## a-In-Zn-O (cation ratio In:Zn = 1:5), Zn atom (bonded to 4 O; 2.99 Å from the defect) at an O vacancy holding one H (charge -1; as H on metal; the missing O was bonded to 1 In and 3 Zn; nearest metals Zn at 1.8 Å, Zn at 2.2 Å, In at 2.3 Å, Zn at 2.5 Å and Zn at 3.1 Å)
r2SCAN results
remark: such values missed their lab check; a learned potential made the glass; it may ionize in a larger cell; metals trap two of the electrons, and in HSE06 such forms are almost never as stable as charge +1
C_Q(⁶⁷Zn): 25.5 MHz
asymmetry η_Q of the quadrupole coupling tensor: 0.68

## a-InGaZnO₄, Zn atom (bonded to 4 O; 3.67 Å from the defect) at interstitial H (charge +1; as a hydroxyl; nearest metals In at 2.4 Å, In at 2.7 Å, Zn at 2.8 Å, Ga at 2.8 Å and In at 2.9 Å)
HSE06 on r2SCAN geometries results
remark: such values missed their lab check; a learned potential made the glass
C_Q(⁶⁷Zn): 20.1 MHz